Ti5Ta5W2 (C2/m), neutral W antisite on the Ta site (WTa) (site 3 of 3), supercell of 36 atoms | r²SCAN+SOC | DOS within ~0.4 eV of EF 1.245 states/eV per atom
Ag3BiTe4 (Pmn21) | HSE06 hybrid DFT | DOS within ~0.4 eV of EF 0.411 states/eV per atom
hcp Al (P63/mmc), Nb at a substitutional site (NbAl), 3.12% Nb doping | BEEF-vdW (remark: doubtful: the k-mesh, or the interpolation on it, may be too coarse) | DOS within ~0.4 eV of EF 0.386 states/eV per atom
Y5NiPb3 (P63/mcm), Au replacing Ni (AuNi), 1 out of 4 | GGA-PBEsol | DOS within ~0.4 eV of EF 0.769 states/eV per atom
SrNiCuGa (R3m) | vdW-DF-cx | DOS within ~0.4 eV of EF 0.557 states/eV per atom
Ca3PdZn8 (C2/m) | HSE06 hybrid DFT | DOS within ~0.4 eV of EF 0.350 states/eV per atom
BaAl2Sn2 (I4/mmm), neutral Al vacancy, 25-atom cell | DFT-LDA | DOS within ~0.4 eV of EF 0.423 states/eV per atom
Ta2WN3 (P3), neutral Ta vacancy (6-fold site), 36-atom cell | HSE06 hybrid DFT | DOS within ~0.4 eV of EF 0.150 states/eV per atom
CaBi (P4/mmm), neutral Bi self-interstitial (Bi_i), supercell of 32 atoms | GGA-PBEsol | DOS within ~0.4 eV of EF 0.352 states/eV per atom
C14 NbMn2 | r2SCAN meta-GGA | DOS within ~0.4 eV of EF 1.339 states/eV per atom
WRh7 (Fm-3m), neutral Rh vacancy (VRh) (next to 12 Rh), supercell of 32 atoms | WC | DOS within ~0.4 eV of EF 1.101 states/eV per atom
WMo3C2 (P2) | OFR2 | DOS within ~0.4 eV of EF 0.551 states/eV per atom